Computed values

Task: estimate the r²SCAN+U+rVV10 fit to orders, mean field result for RbCr2Cl5 (Cmmm) (transition: Néel).
Answer: Néel temperature in the mean-field approximation from a fit to the energies of magnetic configurations 227 K

Q: What does r²SCAN+U fit to orders, mean field give for LiCoMnF6 (P42nm) (transition: Néel)?
A: The Néel temperature in the mean-field approximation from a fit to the energies of magnetic configurations is 90 K.

Q: What does r²SCAN+U fit to orders, mean field give for KNiCoF6 (Cccm) (transition: Néel)?
A: The Néel temperature in the mean-field approximation from a fit to the energies of magnetic configurations is 523 K.

Q: What does r²SCAN+U fit to orders give for Na3Fe2(PO4)3 (C2/c) (transition: Néel)?
A: The Néel temperature in the mean-field approximation from a fit to the energies of magnetic configurations is 73 K, the θCW (fit to energies of magnetic configurations) is -86 K, the width of the magnon spectrum from mapping the energies of magnetic orders onto a spin model is 8 meV and the magnon velocity from energy mapping is 4.3 km/s.

Task: estimate the r²SCAN+U fit to orders result for Li2OsVO6 (R3) (transition: Néel).
Answer: Néel temperature in the mean-field approximation from a fit to the energies of magnetic configurations 360 K, θCW (fit to energies of magnetic configurations) -535 K, width of the magnon spectrum from mapping the energies of magnetic orders onto a spin model 77 meV and magnon velocity from energy mapping 51.7 km/s

Task: estimate the r²SCAN+rVV10 fit to orders, mean field result for Co5S4Br2 (P-4m2) (transition: Néel).
Answer: Néel temperature in the mean-field approximation from a fit to the energies of magnetic configurations 587 K

Task: estimate the r²SCAN+U fit to orders, mean field result for CrVO3 (R-3) (transition: Néel).
Answer: Néel temperature in the mean-field approximation from a fit to the energies of magnetic configurations 216 K

Q: What does r²SCAN+U+rVV10 fit to orders, mean field give for Tl2NiMnCl6 (P4/mmm)?
A: The Néel temperature in the mean-field approximation from a fit to the energies of magnetic configurations is 369 K.

Task: estimate the r²SCAN+rVV10 fit to orders, mean field result for CrVO(PO4) (C2/c) (transition: Néel).
Answer: Néel temperature in the mean-field approximation from a fit to the energies of magnetic configurations 851 K

Task: estimate the r²SCAN+U+rVV10 fit to orders result for TlNiCl3 (Pm-3m) (transition: Néel).
Answer: Néel temperature in the mean-field approximation from a fit to the energies of magnetic configurations 525 K, θCW (fit to energies of magnetic configurations) -627 K, width of the magnon spectrum from mapping the energies of magnetic orders onto a spin model 136 meV and magnon velocity from energy mapping 56.9 km/s

Task: estimate the r²SCAN fit to orders, mean field result for YMnAsO (P4/nmm) (transition: Néel).
Answer: Néel temperature in the mean-field approximation from a fit to the energies of magnetic configurations 1556 K

Q: What does r²SCAN+U+rVV10 fit to orders give for Ca4CoO5 (R-3m) (transition: Néel)?
A: The Néel temperature in the mean-field approximation from a fit to the energies of magnetic configurations is 73 K, the θCW (fit to energies of magnetic configurations) is 70 K, the width of the magnon spectrum from mapping the energies of magnetic orders onto a spin model is 19 meV and the magnon velocity from energy mapping is 0.6 km/s.

Q: What does r²SCAN+U fit to orders, mean field give for Mn2O3 (R-3) (transition: Néel)?
A: The Néel temperature in the mean-field approximation from a fit to the energies of magnetic configurations is 208 K.

Q: What does r²SCAN+U fit to orders give for Rb2NaCrF5 (P4/mmm) (transition: Néel)?
A: The Néel temperature in the mean-field approximation from a fit to the energies of magnetic configurations is 125 K and the θCW (fit to energies of magnetic configurations) is -131 K.

Task: estimate the r²SCAN+U fit to orders, mean field result for Ba2BiCoO6 (I4/mmm) (transition: Néel).
Answer: Néel temperature in the mean-field approximation from a fit to the energies of magnetic configurations 305 K

Q: What does r²SCAN+U fit to orders, mean field give for SrCo2O4 (Ama2) (transition: Néel)?
A: The Néel temperature in the mean-field approximation from a fit to the energies of magnetic configurations is 1047 K.

Task: estimate the r²SCAN+U fit to orders, mean field result for CrO (C2/m) (transition: Néel).
Answer: Néel temperature in the mean-field approximation from a fit to the energies of magnetic configurations 589 K

Task: estimate the r²SCAN+U fit to orders, mean field result for Fe2ScF9 (P-3m1).
Answer: Néel temperature in the mean-field approximation from a fit to the energies of magnetic configurations 335 K

Task: estimate the r²SCAN+U+rVV10 fit to orders, mean field result for Fe2OBr4 (C2/m) (transition: Néel).
Answer: Néel temperature in the mean-field approximation from a fit to the energies of magnetic configurations 950 K

Q: What does r²SCAN+U fit to orders give for FeCrO3 (R3c) (transition: Néel)?
A: The Néel temperature in the mean-field approximation from a fit to the energies of magnetic configurations is 622 K and the θCW (fit to energies of magnetic configurations) is -778 K.

Task: estimate the r²SCAN+U fit to orders, mean field result for Cr2O5 (C2/m) (transition: Néel).
Answer: Néel temperature in the mean-field approximation from a fit to the energies of magnetic configurations 453 K